Calculated properties

gas-phase dissociative ionization e⁻ + SnPhCl3 → SnPhCl2 + Cl⁺ + 2 e⁻
functional: B2GP-PLYP-D3(BJ)//ωB97X-D3(BJ)
remark: not checked against measurements
thermochemical threshold energy at 0 K: 16.59 eV

HCOOH(ads) → COOH(ads) + H(ads) on the Cu(111) surface
functional: optB88-vdW//rev-vdW-DF2
remark: the same calculation in rev-vdW-DF2 missed its lab check
activation barrier from the adsorbed reactant: 1.25 eV
energy of the transition state relative to the gas-phase reactant: 0.78 eV

acetylacetone (enol) adsorbed on β-Si3N4(0001) with 6.0 OH and 6.0 NH per nm², coverage 0.67 per nm², intact
functional: RPBE-D3//r2SCAN+rVV10
remark: not checked against measurements; the surface is metastable, as it has a lower form
adsorption energy (negative if bound): -0.67 eV

clean (110) facet of W, reaction [C4H10O3P]H* + MoCl5 → [C4H10O3P]MoCl4* + HCl at a full inhibitor layer of butylphosphonic acid (bound by BuPO3H2 → PC4H10O3* + ½ H2; 5.4 per nm²), 1.48 nm² cell
functional: rev-vdW-DF2//r2SCAN+rVV10
remark: not checked against measurements
reaction energy (from the separated reactants to the separated products): 0.79 eV

low-density amorphous structure of InGaZnO4 at 5.24 grams per cubic centimetre, O atom (neighbours Ga at 1.85 Å (which has 4 O), Zn at 1.91 Å (3 O), Zn at 2.06 Å (4 O), Zn at 2.08 Å (3 O); 3.04 Å from the defect) at an O vacancy (charge 0; the missing O was bonded to 1 Ga and 3 Zn; nearest metals Ga at 1.6 Å, Zn at 1.7 Å, Zn at 2.5 Å, Zn at 2.6 Å and Zn at 3.7 Å)
functional: LAK with a full core hole on r2SCAN geometries
remark: such values missed their lab check; a learned potential made the glass
shift of the onset of the O K-edge absorption (relative to the same atom without the defect): -0.10 eV
shift of the centroid of the O K-edge absorption (relative to the same atom without the defect): 0.12 eV

gaseous NbCl5(NH3)⁺, doublet, cation of: amminepentachloroniobium
functional: ωB97X-D3(BJ)
largest Cl-Nb-N angle: 174 degrees

Si(110) covered by a monolayer of hydrogen (one atom bound to each uppermost Si), reaction Si-H* + MoO2Cl2 → Si-Cl* + MoHO2Cl, 1.25 nm² cell, gas at 10 Pa
functional: transition-state theory on optB88-vdW//r2SCAN+rVV10
remark: r2SCAN+rVV10 missed its lab check on sticking probabilities; with estimated vibrations
log10 of the rate constant of the reaction from the adsorbed state in s⁻¹ (250 °C): -0.8

silanol-terminated SiO2 (α-cristobalite, (101) face) with 4.9 single ≡Si–OH sites per nm², C atom (in CHCl2HfO2; bonded to H and 2 O) of the adsorbed product of the step O-HfCl3* + HCOOH → O-HfCl2(O2CH)* + HCl (earlier: HfCl4 binds at O-H and loses Cl as HCl), coverage 0.61 per nm²
functional: PBEsol ΔSCF on r2SCAN+rVV10 geometries
remark: its lab check passed, but had no case like this; the product may have lower forms; less sure, as electrons probably drifted into a level that the hole pulls down
core-level C 1s binding energy (from the vacuum level of the adsorbate-free surface, calibrated to one measured line): 294.87 eV

free pair of neutral neon and indium atoms, lowest electronic state found, spin-unrestricted
functional: scalar-relativistic r2SCAN
net number of unpaired spins (1.8 Å apart): 1
net number of unpaired spins (2 Å apart): 1
net number of unpaired spins (2.2 Å apart): 1
net number of unpaired spins (2.4 Å apart): 1
net number of unpaired spins (2.6 Å apart): 1
net number of unpaired spins (2.8 Å apart): 1

amorphous Al2O3 surface with an OH density of 7.2 nm⁻², pinacolborane adsorbed, 1.11 nm² cell
functional: optB88-vdW//r2SCAN+rVV10
remark: not checked against measurements; includes a surface proton's move; one patch of a glass that a learned potential made; the slab has a lower form
molecular adsorption energy (negative if bound): -1.29 eV

an adlayer of atomic Zn on Rh(111), 1.01 nm² cell
functional: rev-vdW-DF2
remark: at best metastable in rev-vdW-DF2; lies above a mixture of thinner and denser layers in rev-vdW-DF2
work function (17.9 per nm²): 4.55 eV
mean Bader charge per adsorbate (17.9 per nm²): 0.12 e

4H-silicon carbide, C vacancy paired with P incorporated on the Si sublattice (V_{C}–P_{Si}), in its lowest form at each charge
functional: HSE
remark: its two charges lie on unlike sites or axes; a charge isn't stable at this strain; not checked against measurements
transition level above the valence band top at +2% biaxial strain in the (001) plane (+1/0): 2.007 eV

V_O in an m-HfO2(010) stack with Mo(110) electrodes on both sides and 5.6 excess O/nm², 9.4 Å from the electrode's outer plane at interface 1, in the monoclinic HfO2, at a site bonded to 4 Hf, 9.4×10¹³ per cm²
functional: LAK
remark: one site in one model; not checked against measurements
formation energy at the electrode's Fermi level (against O2 molecules): 6.69 eV
scavenging energy to move this site's O into the electrode (negative if favourable) (between the electrode's inner atoms): 6.02 eV
energy to move this site's O to the nearer interface (negative if favourable): 2.87 eV

TiF2 adsorbed on Al-terminated γ-TiAl(110)
functional: rev-vdW-DF2
shortest bond from adsorbate Ti to surface Ti: 2.57 Å
shortest bond from adsorbate Ti to surface Al: 2.79 Å
shortest bond from adsorbate F to surface Al: 1.92 Å
Ti-F bond length within the adsorbate: 1.97 Å

amorphous In-Ga-Zn-O (In:Ga:Zn = 5:1:3), O atom (bonded to 1 Ga and 2 Zn at 1.82 to 1.95 Å), defect-free, quenched sample 3
functional: HSE06 on r2SCAN geometries
remark: such values missed their lab check; a learned potential made the glass
quadrupole coupling C_Q of ¹⁷O: -3.32 MHz

ordered Ge0.25Si0.75 in P-4m2, no. 115, Cd incorporated on the Ge sublattice (Cd_{Ge}), an ordered alloy
functional: r²SCAN
remark: may be far off, from a poor partition
Bader charge of the Cd atom (defect charge -1): -0.02 e
Bader charge of the Cd atom (defect charge -2): -0.04 e